First-principles data

Q: What does TM give for Au2InBi2 (P21/m) (+1.6% biaxial strain in the (100) plane) (remark: doubtful)?
A: The near-Fermi-level density of states (DOS, window half-width ≈ 0.2 eV) is 0.382 states/eV per atom.

Q: What does DFT (LDA) give for 2H-niobium diselenide ([1-100] axis strained uniaxially by +4.5%)?
A: The near-Fermi-level density of states (DOS, window half-width ≈ 0.2 eV) is 0.978 states/eV per atom.

Q: What does r2SCAN+D3(BJ) give for PtCuF4 (Immm) (+3% uniaxial strain along [100], other dimensions held)?
A: The near-Fermi-level density of states (DOS, window half-width ≈ 0.2 eV) is 0.260 states/eV per atom, the spin polarization P close to the Fermi level is -78.69 % and the largest on-site spin moment is 0.588 μ_B.

Q: What does DFT (PBEsol) give for UNi4Zn (F-43m)?
A: The near-Fermi-level density of states (DOS, window half-width ≈ 0.2 eV) is 0.966 states/eV per atom.

Task: estimate the hybrid DFT (HSE06) result for Ag2Sb2SeS5 (Cm) (under 1.5 GPa pressure).
Answer: near-Fermi-level density of states (DOS, window half-width ≈ 0.2 eV) 0.399 states/eV per atom

Q: What does hybrid DFT (HSE06) give for ZrSnSe4 (P2/m)?
A: The near-Fermi-level density of states (DOS, window half-width ≈ 0.2 eV) is 0.054 states/eV per atom.

Q: What does HSEsol+SOC give for Sc4Ag2CuAl (R-3m)?
A: The near-Fermi-level density of states (DOS, window half-width ≈ 0.2 eV) is 0.553 states/eV per atom.

Task: estimate the DFT (PBEsol) result for Ca4Ag3Ge (R-3m) (under 1.5 GPa pressure).
Answer: near-Fermi-level density of states (DOS, window half-width ≈ 0.2 eV) 0.418 states/eV per atom